r²SCAN gives Sr$_{3}$Hf$_{3}$HO$_{8}$ [#79] (far configuration) a minimum H–H separation of 5.787 angstrom.